Computed values

* HfZrO4 (space group Pc), W on Hf's site next to a vacancy of Zr, polar orthorhombic phase, Hf and Zr in alternate (001) planes, charge -1, spin 1/2, about C1 symmetry, nucleus: W with 7 O at 1.82 to 2.38 Å, part of the defect, 4.86 Å from the atom with the most spin: PBEsol on HSE06 geometries (remark: transition-metal guests' couplings missed their lab check; this charge is never the stable one; the isotropic part lacks core polarization) anisotropic ¹⁸³W hyperfine coupling constant b (A∥ = a + 2b) 0.04 MHz
* tin-doped BAs (F-43m) with a dopant concentration of 5.7×10²⁰ atoms/cm³ (1.56% of the boron replaced), periodic array of neutral dopants, at the undoped r2SCAN lattice, no spin-orbit coupling: LAK on r²SCAN geometries (remark: not checked against measurements) Fermi level position above the conduction band edge of the undoped host in the rigid-band approximation (RBA) at the same electron count 0.193 eV, density of states at the Fermi energy for a rigid-band model of the pristine host with equal electron density 4.7e+21 per eV per cm³
* interstitial oxygen near the interface between amorphous HfO2 and the underlying amorphous InGaZnO4, 1.6 Å into the amorphous InGaZnO4 from interface 1, bonded to 1 In + 1 O + 1 Zn at charge 0, bonded to 1 Hf + 1 In + 1 Zn at charge -2: r2SCAN (remark: one site in one model; includes a wider rearrangement of the stack; not converged with the cell's size; the same calculation in HSE06 missed its lab check) U_eff = E(q+1) + E(q−1) − 2E(q) at q = -1 -0.75 eV
* pristine wurtzite ZnO(10-10), surface Zn atom (bonded to 3 O, and to S of the adsorbate; level with the adsorbate-free surface's top heavy atom) beside intact adsorbed EtSH, coverage 0.75 per nm²: PBEsol ΔSCF on r²SCAN+rVV10 geometries (remark: its lab check passed, but had no case like this; its calibration, in a metal, may not carry over; at best metastable, as a reacted form is lower) Zn 2p3/2 binding energy (referenced to the vacuum level of the adsorbate-free surface, calibrated to one measured line) 1026.39 eV
* bare monoclinic ZrO2(-111), F atom (bonded to W; F-W 1.83 Å; one of 2 alike) of intact adsorbed WF6, coverage 0.75 per nm²: r²SCAN on r²SCAN+rVV10 geometries (remark: at best metastable, as a reacted form is lower) Bader effective charge of fluorine in the ground state -0.55 e
* interstitial Ta in a-SiN:H with 20 at.% H, mean over cells' lowest sites: r2SCAN (remark: not checked against measurements; the glass is a bond-switching model) E(+/2+) - E_VBM 0.55 eV, E(0/+) - E_VBM 2.16 eV
* aqueous-phase F⁻ attack that cleaves the Si–N bond of the SiN_x model cluster Si(NH2)2(OH)-NH2, 3 further explicit waters, etchant at 1 mol/L, associative path: ωB97M-V/C-PCM//B3LYP-D4 (remark: this method missed its lab check) Gibbs free energy change from the separated reactants to the fourth intermediate (an adduct) at 25 °C 37.2 kJ/mol, G_rel of the 5th intermediate (adduct, T = 25 °C, referenced to separated reactants) 37.7 kJ/mol
* ordered In0.5Al0.5P (space group No. 115), aluminum-site carbon: r²SCAN with HSE06 band edges (remark: such peaks were too low in GaN; this method missed its lab check on levels) emission peak energy for radiative hole capture in charge state 0 0.63 eV
* In-Ga-Zn oxide (amorphous, 2:3:1 metal atomic ratio), O vacancy holding one H (charge 0; as H on metal; the missing O was bonded to 3 In; nearest metals In at 2.0 Å, In at 2.1 Å, Ga at 2.4 Å, In at 2.6 Å and Ga at 3.1 Å): r2SCAN (remark: not checked against measurements; a learned potential made the glass; it may ionize in a larger cell; this form is never the stable one in HSE06) standard deviation of the full EPR spectrum due to In, Ga and H hyperfine splittings 114.8 mT, rms EPR linewidth ΔB_rms (whole pattern, In, Ga and H hyperfine structure, top-contributing nucleus left out) 32.8 mT, spin participation number divided by the number of atoms in the cell (N ≈ 170) 0.034
* 2H-MoS2, hydrogen interstitial, net spin 0 μB at charge +1 and 1 μB at charge 0: HSE06 mass-weighted atomic displacement between the relaxed +1 and 0 charge states 2.21 amu^½ Å, largest shift in atomic position between the relaxed +1 and 0 charge states 1.10 angstrom
* amorphous In-Ga oxide (In:Ga = 2:1), O atom (bonded to 4 In at 2.17 to 2.24 Å), defect-free, quenched sample 3: HSE06 on r²SCAN geometries (remark: such values missed their lab check; a learned potential made the glass) ¹⁷O C_Q -3.05 MHz
* monoclinic HfO2 (space group P21/c), Ta on Hf's site next to Zr on Hf's site, charge 0, spin 1/2, about C1 symmetry, nucleus: Zr with 7 O at 2.04 to 2.28 Å, part of the defect, 3.4 Å from the atom with the most spin: PBEsol on HSE06 geometries (remark: hardly checked against measurements for such a metal; the isotropic part is numerically unsure by about 3 MHz; the isotropic part lacks core polarization) isotropic ⁹¹Zr HFCC 9.01 MHz
* amorphous Ga-Zn oxide (Ga:Zn = 1:1), O atom (neighbours Ga at 1.79 Å (which has 4 O), Ga at 1.80 Å (4 O)), defect-free, quenched sample 8, rearranged to a lower form, 1 eV broadening, energy scale calibrated to ZnO's measured peak: r²SCAN with a full core hole (remark: not checked against measurements; a learned potential made the glass) O K-edge absorption cross section at the 1st of 5 peaks 0.72 Mb, O K-edge XANES peak height (absolute cross section, 2nd of 5 peaks) 0.90 Mb, oxygen K-edge X-ray absorption cross section at peak 3 of 5 0.75 Mb, oxygen K-edge X-ray absorption cross section at peak 4 of 5 0.39 Mb, oxygen K-edge X-ray absorption cross section at peak 5 of 5 0.44 Mb
* elementary step SiHCl3* → SiCl3* + H* on Mo3Si(110) (Si termination) with PF3 pre-adsorbed at 3.7 per nm², 1.35 nm² cell: optB88-vdW//rev-vdW-DF2 (remark: the same calculation in rev-vdW-DF2 missed its lab check on clean surfaces' barriers) forward activation barrier from the adsorbed reactant 0.50 eV
* amorphous In-Ga oxide (In:Ga = 1:2), O atom (neighbours Ga at 1.91 Å (which has 4 O), Ga at 1.93 Å (5 O), In at 2.05 Å (5 O); 1.44 Å from the defect) at an O vacancy (charge +2; the missing O was bonded to 1 In and 2 Ga; nearest metals Ga at 1.7 Å, Ga at 2.0 Å, In at 2.5 Å, Ga at 3.0 Å and Ga at 3.0 Å), 1 eV broadening, energy scale calibrated to ZnO's measured peak: LAK with a full core hole on r²SCAN geometries (remark: not checked against measurements; a learned potential made the glass) O K-edge absorption cross section at the 1st of 4 peaks 1.24 Mb, O K-edge XANES peak height (absolute cross section, 2nd of 4 peaks) 0.80 Mb, oxygen K-edge X-ray absorption cross section at peak 3 of 4 0.63 Mb, oxygen K-edge X-ray absorption cross section at peak 4 of 4 0.42 Mb
* Mo/Si-terminated tetragonal MoSi2(110) surface with subsurface interstitial O, the most weakly bound atom of an adsorbed layer of 5.6 O atoms/nm² (3 per cell), with the others left on the surface, most stable site 2.15 to 4.3 Å deep: rev-vdW-DF2 greatest distance moved by a host atom under the combined influence of the cell's O atoms 0.45 angstrom, O-induced host strain energy (supercell total for all O atoms) 2.17 eV
* α-AlF3(01-12) at its fivefold-coordinated site, top Al atom (originally bonded to 5 F) carrying 2 dmae (the surface has 2 F fewer; dmae = 2-dimethylaminoethoxide), 1.92 nm² cell: r²SCAN+rVV10 (remark: a state may be metastable) Bader net atomic charge (NAC) of Al 2.63 e, combined Bader charge of the ligands -1.57 e, outward displacement of the Al atom 0.06 angstrom, shortest Al–surface bond length 1.73 angstrom, remaining back-bond count of the Al atom to the surface 3
* the reaction NiCp(NO)* → Ni(cyclo[CCHCHCHCH])(NO)* + H* on Al-terminated NiAl(100): rev-vdW-DF2 (remark: this method puts whole depositions too far uphill; an adsorbate's ring lies on the surface, and has nearly left its metal) energy change of the surface reaction, each species adsorbed on its own -0.27 eV
* amorphous In-Zn mixed oxide with a molar In-to-Zn ratio of 5:1, O atom (bonded to 4 In; to 3 In without the defect; 3.06 Å from the defect) at an O vacancy (charge +2; the missing O was bonded to 4 In; nearest metals In at 1.8 Å, In at 2.4 Å, In at 2.9 Å, In at 3.0 Å and Zn at 3.2 Å): HSE06 on r²SCAN geometries (remark: such values missed their lab check; a learned potential made the glass) ¹⁷O C_Q -2.47 MHz
* Rh1 Si1 (space group No. 62), dissolved Co, rich limits set by the pure elements or spontaneous vacancies, ignoring other compounds: RPBE on r²SCAN geometries (remark: the same calculation in r2SCAN missed its lab check; this route is in doubt) equilibrium activation energy for diffusion by the Rh vacancy mechanism, relative to its most stable site (Rh-rich limit) 5.34 eV, equilibrium Ea for Rh-vacancy-assisted diffusion from the ground-state site, Si-rich 3.76 eV
* zircon-type ZrSiO4, silicon-site tin: r²SCAN with HSE06 band edges zero-phonon line for hole capture in charge state -2 5.03 eV, dFC (hole capture, initial charge state -2) 1.43 eV, average phonon energy ⟨ħω⟩ for hole trapping at a defect of charge -2 57 meV, Huang–Rhys factor (lower bound) for hole capture in the -2 charge state 24.9, classical hole capture barrier from the configuration coordinate diagram (initial charge -2) 2.27 eV, PL FWHM (300 K, hole capture, initial charge -2) 0.75 eV
* clean Cu2O(111) slab, surface Cu atom (bonded to O; 1.1 Å below the adsorbate-free surface's top heavy atom; one of 4 alike) beside reacted 1,3-dimethylimidazol-2-ylidene (turned into C5H8N2O (with O from the slab, with no bond to the surface)), coverage 0.81 per nm²: r²SCAN+rVV10 (remark: another termination may be more stable; the surface is metastable, as it has a lower form; includes a rearrangement of the slab; other products may be lower) bonded Cu–O distance 1.86 angstrom
* reaction Ni(CH2CHCH2)(Cp)* → Ni(Cp)* + CH2CHCH2* on Ni/Si-terminated NiSi(111) precovered with 2.6 H per nm², 1.16 nm² cell: harmonic transition-state theory on r²SCAN+rVV10//rev-vdW-DF2 (remark: the same calculation in rev-vdW-DF2 missed its lab check on clean surfaces' barriers; the layer rearranges into a higher form than its reference, and a lower one may exist; the barrier may be too high, as the path starts above the reactants' lowest state; may be too fast, as any rise to the separated fragments isn't counted) log10 of the rate constant of the forward reaction in s⁻¹ at 200 °C 4.8, log10 of the rate constant of the forward reaction in s⁻¹ at 300 °C 6.3, log10 of the rate constant of the forward reaction in s⁻¹ at 400 °C 7.4
* (001)-oriented anatase TiO2 after surface hydroxylation (4.7 × 10¹⁴ terminal OH groups/cm²), O atom (bonded to O and 3 Ti of the surface) of adsorbed atomic O, coverage 0.78 per nm²: r²SCAN ΔSCF on r²SCAN+rVV10 geometries (remark: the real surface's full reconstruction is left out; a bond of the surface opens) O 1s XPS shift due to initial-state effects, measured from the substrate's own peak 2.22 eV